{"compound": "ZrSb", "space_group": "Cmcm", "system": "(010) surface, 5.2 Å film", "method": "HISS", "density of states within about 0.2 eV of the Fermi energy [states/eV per atom]": 0.549}
{"compound": "SrAu2ZnGa", "space_group": "I-4m2, No. 119", "method": "DFT-r2SCAN", "density of states within about 0.2 eV of the Fermi energy [states/eV per atom]": 0.436}
{"compound": "BaPdNiZn", "space_group": "R3m", "system": "(11-20) surface, 8.6 Å film", "method": "r2SCAN+rVV10", "density of states within about 0.2 eV of the Fermi energy [states/eV per atom]": 0.530}
{"compound": "Fe2Si", "space_group": "P-62m, No. 189", "method": "DFT-HSE06", "density of states within about 0.2 eV of the Fermi energy [states/eV per atom]": 0.219, "degree of spin polarisation around EF [%]": -12.34, "largest on-site spin moment [μ_B]": 2.831}
{"compound": "TiVAs", "space_group": "P4/nmm", "system": "(100) surface, 5.3 Å film", "method": "DFT-r2SCAN", "density of states within about 0.2 eV of the Fermi energy [states/eV per atom]": 0.807}
{"compound": "Au3InSb2", "space_group": "I4/mmm", "system": "(100) surface, 4.0 Å film", "method": "BEEF-vdW", "remark": "doubtful", "density of states within about 0.2 eV of the Fermi energy [states/eV per atom]": 0.521}
{"compound": "PuSbTe", "space_group": "P4/nmm, No. 129", "method": "DFT-PBEsol", "density of states within about 0.2 eV of the Fermi energy [states/eV per atom]": 2.258, "degree of spin polarisation around EF [%]": 89.15, "largest on-site spin moment [μ_B]": 4.873}
{"compound": "Ba2AuCu", "space_group": "Amm2, No. 38", "method": "DFT-HSE06", "density of states within about 0.2 eV of the Fermi energy [states/eV per atom]": 0.621, "mean magnitude of the group velocity on the Fermi surface [10⁵ m/s]": 4.863}